{"compound": "Rb2FePu3O12", "space_group": "C2/m", "method": "r²SCAN", "volume [Å^3/atom]": 17.0}